crystal & case & functional & remark & result \\
\hline
gaseous SeH⁺ & cation of: selenium monohydride & ωB97M-V//ωB97X-D3(BJ) & - & ground-state multiplicity 3 \\
gaseous MoCl(NCMe)2 & name: bis(acetonitrile)chloromolybdenum & ωB97M-V//ωB97X-D3(BJ) & - & ground-state multiplicity 6 \\
gaseous TaH3 & name: tantalum trihydride & ωB97M-V//ωB97X-D3(BJ) & - & ground-state multiplicity 3 \\
gaseous W(C2H4)(CO)4⁻ & anion of: tetracarbonyl(ethylene)tungsten & ωB97M-V//ωB97X-D3(BJ) & - & ground-state multiplicity 2 \\
gaseous TiMeF2⁺ & cation of: difluoro(methyl)titanium & ωB97M-V//ωB97X-D3(BJ) & - & ground-state multiplicity 1 \\
gaseous RuI4 & - & ωB97M-V//PBE0-D3(BJ) & - & spin multiplicity of the ground state 1 \\
gaseous RuCpCl⁺ & cation of: chloro(cyclopentadienyl)ruthenium & ωB97M-V//ωB97X-D3(BJ) & - & ground-state multiplicity 2 \\
gaseous BH(OH2) & name: aquahydridoboron & ωB97M-V//ωB97X-D3(BJ) & a structure keeps a stray imaginary mode; the neutral has a lower form & ground-state multiplicity 1 \\
gaseous Co(CH3)(CO)2 & - & ωB97M-V//ωB97X-D3(BJ) & - & ground-state multiplicity 3 \\
gaseous VO(OiPr)2⁻ & anion of: diisopropoxooxovanadium & ωB97M-V//ωB97X-D3(BJ) & - & ground-state multiplicity 3 \\
gaseous RuH2Cl⁺ & rearranged, cation of: chlorodihydridoruthenium & ωB97M-V//ωB97X-D3(BJ) & a ground state's spin is unsure & ground-state multiplicity 5 \\
gaseous MoCl(CO)3⁻ & anion of: tricarbonylchloromolybdenum & ωB97M-V//ωB97X-D3(BJ) & - & ground-state multiplicity 1 \\